Computed values

Y2CBr2 [P-3m1]; DFT-HSE06; calculated E_gap: 1.54 eV